LAK on r2SCAN geometries predicts that an O atom (bonded to 1 In and 2 Ga at 1.84 to 2.14 Å) in underdense amorphous InGaZnO4 of density 4.75 g/cm³ (pristine, quenched model 5) (remark: such values missed their lab check; a learned potential made the glass) has a ¹⁷O NMR quadrupolar coupling parameter C_Q of 2.70 MHz.

r2SCAN+rVV10 gives one CH4 molecule in amorphous SiO2 of ordinary density, built by bond switching (at one cell's bottleneck, in a ring of 7 Si and 7 O atoms, centred 2.29 Å from the nearest atom of the undisturbed glass, closest contact H to O 2.18 Å, at the transition state) (remark: the glass is a bond-switching model) a 13th largest harmonic wavenumber of the guest species with the host immobilized of 270 cm⁻¹ and a 14th largest harmonic wavenumber of the guest species with the host immobilized of 220 cm⁻¹.

RPBE on rescaled r2SCAN geometries predicts that a free-standing 1.35 nm thick (11-20) film of Ru (space group P63/mmc) (10 atomic layers, 300 K, current along [0001]) (remark: not checked against measurements; functionals differ widely on its moments) has a conductance per unit width in the ballistic limit (Fermi energy shifted by -0.2 eV) of 19.2 G₀/nm, a conductance per unit width in the ballistic limit (Fermi energy shifted by -0.1 eV) of 18.8 G₀/nm, a conductance per unit width in the ballistic limit (Fermi energy shifted by +0.1 eV) of 19.1 G₀/nm and a conductance per unit width in the ballistic limit (Fermi energy shifted by +0.2 eV) of 21.0 G₀/nm.

transition-state theory on CCSD(T)//PBE0-D3(BJ) predicts that the gas-phase reaction InH2(NiPr2) → InH2(NHiPr) + propene (remark: not checked against measurements) has a log10[k∞(200 °C)/s⁻¹] of -15.9, a log10[k∞(300 °C)/s⁻¹] of -10.8 and a log10[k∞(400 °C)/s⁻¹] of -7.1.

transition-state theory on rev-vdW-DF2//r2SCAN+rVV10 predicts that the reaction Ru(EtCp)2 → C14H17Ru* + H* (by C-H scission; Ru(EtCp)2 = bis(ethylcyclopentadienyl)ruthenium) at a full inhibitor layer of ethanol (bound by EtOH → C2H5O* + ½ H2; 5.9 per nm²), less one molecule per cell, on clean Mo(110) surface (surface cell area 1.54 nm², p = 10 Pa) (remark: not checked against measurements; the reference layer relaxed to a lower form; with estimated vibrations) has an activation energy of the reaction from the adsorbed state, from the local Arrhenius slope at 250 °C of 0.87 eV, a base-10 logarithm of the unimolecular rate constant from the adsorbed state in s⁻¹ at 250 °C of 4.5, a log10 of the rate constant of the reverse reaction in s⁻¹ at 250 °C of 1.9 and a log10 of the reactive sticking coefficient at 250 °C of -9.2.

B3LYP-D4/C-PCM with no outer waters predicts that C4H6O6 in water (singlet, protonated at alcohol O ×2 and carboxyl O ×2; ligand, in any protonation state: L-tartrate) has a highest ν_harm of 3710 cm⁻¹.

r2SCAN+rVV10//rev-vdW-DF2 predicts that Al(C2H5)2 adsorbed on Al/Sc-terminated Al3Sc(111) (remark: the same calculation in rev-vdW-DF2 missed its lab check) has a ΔE_f (vs. Al(s), CH4(g), H2(g)) of 1.96 eV.

HSE06 hybrid DFT gives C on As's site next to a vacancy of As in zinc-blende GaAs (space group F-43m) (in its lowest form at each charge) a relaxation volume in charge state 0 of -35.3 Å3, a min. slope of formation energy vs. (001) biaxial tensile strain across orientational variants of the defect, charge 0 of 125 meV/%, an upper bound over defect orientations of the formation energy change per unit tensile biaxial strain in the (001) plane, defect charge 0 of 251 meV/%, a strain derivative of the defect formation energy for uniaxial stress along [110] (tensile strain positive), charge state 0, minimum over defect orientations of 40 meV/% and a strain derivative of the defect formation energy for uniaxial stress along [110] (tensile strain positive), charge state 0, maximum over defect orientations of 183 meV/%.

rev-vdW-DF2 predicts that the decomposition of adsorbed SiIOC(CH3)(CHC(CH3)(O)) to adsorbed SiOC(CH3)(CHC(CH3)(O)) and an adsorbed iodine atom on the silicon-terminated (011) surface of PtSi (indexed with b < a < c) (remark: this method missed its lab check) has an activation barrier relative to the adsorbed reactant of 0.30 eV.

r2SCAN+rVV10 gives Ag adatom on free-standing monolayer phosphorene (remark: not checked against measurements) a binding energy of the free neutral atom to the sheet (positive if bound) of 1.50 eV.

scalar-relativistic r2SCAN predicts that an isolated pair of neutral Mo and Xe atoms (lowest electronic state found) has a HOMO energy at 1.4 Å of -4.31 eV, a HOMO energy at 1.5 Å of -4.62 eV, a HOMO energy at 1.6 Å of -4.37 eV, a HOMO energy at 1.8 Å of -3.83 eV, a HOMO energy at 2 Å of -3.44 eV and a HOMO energy at 2.2 Å of -3.02 eV.

BEEF-vdW on rev-vdW-DF2 geometries predicts that an ordered monolayer of the thiol C11H24S (R-SH → RS* + H*, R = undecyl, H* on a surface anion) on bare monoclinic HfO2(-111) substrate (remark: this kind of calculation missed its lab check; at one density or more, protons moved, so the layer isn't quite the equation's product) has a grafting density that minimizes the energy per molecule (candidates 2.29 and 4.58) of 2.29 molecules/nm².

PBEsol on r2SCAN geometries predicts that He interstitial at the (111) CTB in Cu (space group No. 225) (remark: not checked against measurements) has a ΔE_seg, most favourable site in the fault, negative values favouring segregation of -0.036 eV.

r2SCAN+rVV10 gives GaN (wurtzite), Gd content 8.33% of cation sites ((0001) thin film under +3% biaxial strain, one quasirandom Ga44Gd4N48 supercell) an average Born effective charge of Ga perpendicular to the c axis of 2.71 e, a Z*_33(Ga), mean, with axis 3 along c of 2.80 e, an average Born effective charge of Gd perpendicular to the c axis of 3.12 e, a Z*_33(Gd), mean, with axis 3 along c of 3.64 e, an average Born effective charge of N perpendicular to the c axis of -2.74 e and a Z*_33(N), mean, with axis 3 along c of -2.87 e.

r2SCAN+rVV10 gives an antiparallel bilayer of SnS2 on HfS2 in AbC AcB stacking (sites lettered from the bottom, anions in capitals, strained to a common lattice) (remark: not checked against measurements) a computed bandgap of 1.59 eV.

LAK on r2SCAN geometries predicts that an O atom (neighbours Zn at 2.08 Å (which has 4 O), In at 2.17 Å (5 O), In at 2.25 Å (6 O), In at 2.27 Å (6 O); 2.4 Å from the defect) at interstitial H (charge 0; as H on metal; nearest metals In at 2.4 Å, Zn at 2.7 Å, Zn at 2.8 Å, Zn at 3.0 Å and In at 3.1 Å) in amorphous In-Ga-Zn oxide (In:Ga:Zn = 3:1:2) (remark: a learned potential made the glass; the structure isn't a minimum in HSE06; this form is never the stable one in HSE06) has a N_s↑ − N_s↓ in the atom's PAW sphere of 0.004 electrons and a n_p↑ − n_p↓ within the atomic PAW sphere of 0.071 electrons.

ωB97M-V//r2SCAN+rVV10 gives C2H6 adsorbed on the clean α-Al2O3(0001) surface (coverage 0.73 × 10¹⁴ cm⁻², molecular state) an E_slab+ads − E_slab − E_ads,free of -0.51 eV.

HSE06 on r2SCAN+rVV10 geometries gives an anatase cell of 8 TiO2 units with 2 of its titanium atoms replaced by zirconium (single SQS, zero stress, space group P-1) (remark: not checked against measurements) a computed bandgap of 3.73 eV.

DFT (PBEsol) predicts that the band of the symmetric N-H stretch of NH2 bonded to Si (4 modes per cell) at the reacting site before the step N-H* + MoO2Cl2 → N-MoO2Cl* + HCl on Si(100)-(2×1), with one NH2 and one H on each dimer, and every NH2 on the same side of the row (1.2 nm² cell) has a mean length of the bonds involved in the stretch of 1.024 Å.

r2SCAN+rVV10 predicts that the band of the symmetric Si-C stretch of CH3 bonded to Si (one mode per cell) at the reacting site after the step O-H* + SiMe3(NMe2) → O-SiMe3* + HNMe2 on hydroxylated MgO(111), with 13.1 bridging OH per nm² (cell area 0.9 nm²) (remark: not checked against measurements; the product may have lower forms) has an out-of-plane IR intensity per cell of 2.2 km/mol.

DFT (PBEsol) gives Lu-substituted polar orthorhombic HfO2 with Lu on 6.25% of cation sites and 1.56% of the O sites vacant to compensate it (stress-free, one Hf30Lu2O63 SQS, monodomain, 1 = long axis, 3 = polarization direction with fluorite as the nonpolar reference) (remark: not checked against measurements) a piezoelectric coefficient e33 of -1.21 C m⁻², a piezoelectric coefficient e31 of -1.30 C m⁻², a piezoelectric coefficient e32 of -1.29 C m⁻², a piezoelectric coefficient e15 of -0.18 C m⁻² and a piezoelectric coefficient e24 of 0.65 C m⁻².

one-shot HSE06 on r2SCAN+rVV10 orbitals and geometries gives a substrate-free film of 10 cation layers cut parallel to (11-20) from a wurtzite-type GaN crystal (P63mc) (ε_xx = ε_yy = +2%, clean slab) (remark: not checked against measurements; the k-mesh can miss a band edge) an energy from the valence band maximum to the vacuum level (average of both surfaces) of 6.69 eV, an electron affinity E_vac − E_C (avg. of both sides) of 3.78 eV and a computed bandgap (counting any surface states) of 2.91 eV.

PBEsol + non-self-consistent spin-orbit coupling on rescaled r2SCAN geometries gives a free-standing 3 nm thick (110) film of Ir (space group Fm-3m) (22 atomic layers, 300 K, current along [001]) (remark: not checked against measurements) a Sharvin conductance per unit width of 40.8 G₀/nm, a Sharvin conductance per unit area of 1.06 ×10¹⁵ S/m², a ballistic G/A as a fraction of the bulk value of 0.545 and a ratio of electrical conductivity to that of the bulk for a common constant relaxation time of 0.304.

r2SCAN meta-GGA predicts that an O atom (bonded to 2 In and 1 Ga; 2.70 Å from the defect) at interstitial H (charge -1; as H on metal; nearest metals In at 1.9 Å, In at 2.0 Å, In at 2.2 Å, Zn at 2.9 Å and Ga at 3.2 Å) in amorphous In-Ga-Zn-O (In:Ga:Zn = 2:2:1) (remark: not checked against measurements; a learned potential made the glass; usually not the lowest form at this charge; without the cell's charged background, about 0.2 eV higher per unit of positive charge; with the core hole its sign may differ) has an O 1s XPS binding energy shift (initial-state approximation) referenced to the mean of all O sites in the defect-free film of -0.32 eV and an initial-state contribution to the O 1s binding energy shift, referenced to the same atom with no defect present of -0.35 eV.